Compound & Space group & System & Method & Remark & Result \\
\hline
(111) face of bare copper & - & ordered monolayer of the thiol C12H10S (R-SH → RS* + ½ H2, R = biphenyl-4-yl), grafting density 3.64 molecules/nm², 1 per simulation cell & optB88-vdW on rev-vdW-DF2 geometries & not checked against measurements; noisy by about 0.05 eV & bare-surface work function Φ_0 5.08 eV \\
Al(Me-amd)I* → Al(Me-amd)* + I* on the Al/Co-terminated CoAl(110) surface & - & Me-amd: N,N'-dimethylacetamidinate & harmonic transition-state theory on rev-vdW-DF2 & this method missed its lab check on barriers; a bond is so stretched that an adsorbate may be little more than its pieces & log10 of the forward rate constant in s⁻¹ at 200 °C 10.5; log10 of the forward rate constant in s⁻¹ at 300 °C 10.8; log10 of the forward rate constant in s⁻¹ at 400 °C 11.0 \\
reaction Ir(acac)(CO)2* → Ir(CH3C(O)CHC(CH2)O)(CO)2* + H* on Al/Ir-terminated IrAl(110) & - & acac: acetylacetonate & rev-vdW-DF2 & this method puts whole depositions too far uphill & ΔE of reaction with adsorbates at infinite separation -0.55 eV \\
Nb/N co-substituted polar orthorhombic Hf0.5Zr0.5O2, Nb at 6.25% of the cation sublattice and N at 3.12% of the anion sublattice & - & fully relaxed, single Hf15Zr15Nb2O62N2 SQS & hybrid DFT (HSE06) & not checked against measurements & mean electronic dielectric constant 4.73 \\
polar orthorhombic (space group No. 29) Hf0.5Zr0.5O2 with Mg on 3.12% of cation sites, compensating V_O on 1.56% and uncompensated V_O on 3.12% of O sites & - & zero stress, single Zr16Hf15MgO61 SQS, single domain, axis 1 ∥ long axis, axis 3 ∥ P (fluorite reference) & DFT (LDA) & not checked against measurements & second-order elastic constant C11 382 GPa; second-order elastic constant C22 385 GPa; second-order elastic constant C33 373 GPa; second-order elastic constant C23 134 GPa; second-order elastic constant C13 130 GPa; second-order elastic constant C12 158 GPa \\
O vacancy holding two H in amorphous In-Ga-Zn oxide (In:Ga:Zn = 2:3:1) & - & - & DD-PBE0 & a learned potential made the glass; not checked against measurements; in r2SCAN it would probably ionise first at some sites; a larger cell would probably lower r2SCAN's barrier at some sites & site-to-site SD of min. single-hop barrier (2 metal-bound H → H2, charge 0) 0.23 eV \\
V3CAs & No. 63 & geometry optimized at the r²SCAN level, axis convention a < c < b & LAK + Boltzmann transport with a constant relaxation time & the same calculation in r2SCAN missed its lab check on Hall coefficients for a constant mean free path & ordinary low-field Hall coefficient R_H for B ∥ a at 295 K (negative for electrons) -2.68 ×10⁻¹⁰ m³/C; ordinary Hall coefficient R_0 at 295 K in a weak field parallel to b (negative for electron-like carriers) -0.474 ×10⁻¹⁰ m³/C; 295 K low-field ordinary Hall coefficient (B along c, electrons negative, holes positive) -2.94 ×10⁻¹⁰ m³/C; directionally averaged low-field Hall coefficient R_0 at T = 295 K -2.03 ×10⁻¹⁰ m³/C \\
the gas-phase dissociation TeH(tBu)⁻ (in loosely held pieces) → Te(tBu)⁻ + H & - & - & ωB97M-V//ωB97X-D3(BJ) & not checked against measurements & D(0 K) 1.18 eV \\
aluminum & No. 225 & vacancy-mediated jump of one Cu solute atom into an adjacent vacant Al site, d = 2.83 Å, Δ(x, y, z) = (0, 0.5, 0.5) in fractional coordinates & RPBE & not checked against measurements & migration energy E_m 0.47 eV \\
aluminum nitride & - & point defect Ge_Al, q = -1, n_def = 1 × 10²⁰ cm⁻³, no scattering by free carriers & HSE06 (partly with r2SCAN force constants) + T-matrix and Boltzmann transport & the same calculation in r2SCAN missed its lab check on dopants that give free carriers; the defect's scattering is probably a little low & average inverse relaxation time for phonon-defect scattering at 2 THz (force-constant change ΔK only) 7.1 ns⁻¹; average inverse relaxation time for phonon-defect scattering at 3 THz (force-constant change ΔK only) 160 ns⁻¹; average inverse relaxation time for phonon-defect scattering at 4 THz (force-constant change ΔK only) 290 ns⁻¹; average inverse relaxation time for phonon-defect scattering at 6 THz (force-constant change ΔK only) 77 ns⁻¹; average inverse relaxation time for phonon-defect scattering at 8 THz (force-constant change ΔK only) 110 ns⁻¹; average inverse relaxation time for phonon-defect scattering at 12 THz (force-constant change ΔK only) 120 ns⁻¹ \\
the gas-phase ion-pair formation e⁻ + Se(NH2) → Se⁺ + NH2⁻ + e⁻ & - & - & r2SCAN-D4//ωB97X-D3(BJ) & not checked against measurements & 0 K thermochemical threshold energy 11.98 eV \\
an isolated pair of neutral Fe and I atoms & - & lowest electronic state found, classical scattering by the repulsive part of the potential, by centre-of-mass energy & scalar-relativistic LDA & not checked against measurements & elastic momentum-transfer cross section Q_m at 100 eV 4.39 Å²; elastic momentum-transfer cross section Q_m at 300 eV 2.79 Å²; elastic momentum-transfer cross section Q_m at 1000 eV 1.50 Å²; elastic momentum-transfer cross section Q_m at 3000 eV 0.793 Å² \\
gaseous GaH2(NEt2) & - & name: (diethylamido)dihydridogallium & binary-encounter-Bethe (BEB) theory on Hartree-Fock orbitals with an ωB97M-V threshold & not checked against measurements & electron-impact ionisation rate coefficient for Maxwellian electrons at kT = 2 eV 4.9e-16 m³/s; electron-impact ionisation rate coefficient for Maxwellian electrons at kT = 3 eV 3.5e-15 m³/s; electron-impact ionisation rate coefficient for Maxwellian electrons at kT = 5 eV 2.2e-14 m³/s; electron-impact ionisation rate coefficient for Maxwellian electrons at kT = 10 eV 1.1e-13 m³/s \\
indium arsenide & - & point defect H_i & hybrid DFT (HSE06) & - & H–As nearest-neighbour bond length for charge +1 1.50 Å \\
polar dissociation of an isolated SF4Br molecule to SF4⁺ and Br⁻ by electron impact & - & - & CCSD(T)//ωB97X-D3(BJ) & not checked against measurements; a species has a lower, rearranged form; the neutral has a lower form & 0 K thermochemical threshold energy 7.65 eV \\
pentatitanium trisilicide & No. 193 & vacancy-assisted Ag migration, substitutional on the Ti site, paired with a Ti vacancy, chemical potentials limited by the elemental phases or spontaneous vacancy formation, competing compounds neglected & PBEsol on r2SCAN geometries & the same calculation in r2SCAN missed its lab check; diffusion in real samples may be far faster & activation energy for diffusion including vacancy formation in the titanium-rich limit 5.53 eV; activation energy for diffusion including vacancy formation in the silicon-rich limit 4.19 eV \\
elementary step MoO2F* + * → MoO2* + F* on Mo(111) & - & - & RPBE//rev-vdW-DF2 & the saddle has no imaginary mode on a rigid slab & forward barrier E_a,fwd, referenced to the adsorbed reactant 0.18 eV \\
amorphous indium gallium zinc oxide with an atomic ratio of In:Ga:Zn = 3:1:2 & - & O atom (bonded to 2 In, 1 Ga and 1 Zn; 3.37 Å from the defect) at an O vacancy holding one H (charge +1; as H on metal; the missing O was bonded to 4 In; nearest metals In at 2.1 Å, In at 2.3 Å, In at 2.3 Å, In at 2.5 Å and Ga at 3.5 Å) & DFT (r2SCAN) & such values missed their lab check; a learned potential made the glass & ¹⁷O quadrupole coupling constant (C_Q) 2.40 MHz; asymmetry parameter η of the electric field gradient tensor 0.49 \\
a-Si3N4 with an areal density of 4.3 per nm² for NH2 and 4.3 per nm² for NH & - & (cyclopentadienyl)tris(dimethylamido)hafnium adsorbed on a full inhibitor layer of benzotriazole (bound by benzotriazole + NH2* → C6H4N3* + NH3; 3.4 per nm²), less one molecule per cell,, in-plane cell area 1.16 nm² & HSE06-D3(BJ)//r2SCAN+rVV10 & not checked against measurements; one patch of a glass that a learned potential made; the slab has a lower form & adsorption energy for molecular (undissociated) adsorption, negative if favorable -1.01 eV \\
the gas-phase reaction HfI4 + NH3 → HfI3(NH2) + HI & - & - & ωB97M(2)//PBE0-D3(BJ) & not checked against measurements & ΔH_298K for the reaction 66.2 kJ mol⁻¹ \\
gas-phase dissociative ionization e⁻ + GaMe(SH) → GaMe + SH⁺ + 2 e⁻ & - & - & ωB97M-V//ωB97X-D3(BJ) & not checked against measurements & 0 K thermochemical threshold energy 12.37 eV \\
indium gallium zinc oxide & No. 160 & point defect Pt_i, using elemental reference phases for the atomic chemical potentials & hybrid DFT (HSE06) & a lower state may be missing; a hybrid suits this metal reservoir poorly; not checked against measurements & energy of defect formation with the Fermi level at the gap centre 2.73 eV; defect charge state q (E_F at midgap) 2 e; E_f(q = +4, E_F = E_VBM) -2.11 eV; E_f(q = +2, E_F = E_VBM) -0.31 eV \\
F at an interstitial site in amorphous In-Ga-Zn oxide (In:Ga:Zn = 1:3:6 at. ratio) & - & fluoride site in the -1 state, F bound to 3 Zn (2.00, 2.14, 2.30 Å), E_F at the CB edge, vs. ½F2 & hybrid DFT (HSE06) & a learned potential made the glass; not checked against measurements; one site in one model & energy of formation for charge state -1 -3.49 eV \\
α-SiO2(0001) (quartz) bearing 9.7 geminal Si-OH groups per nm² & - & ordered monolayer of the aminosilane C16H37NSi (O-H* + R-SiMe2(NMe2) → O-SiMe2R* + HNMe2, R = dodecyl), grafting density 2.44 molecules/nm², 2 per simulation cell & BEEF-vdW on rev-vdW-DF2 geometries & not checked against measurements & reaction energy per molecule relative to the uncoated surface and gas-phase molecules (negative = favorable) -1.21 eV \\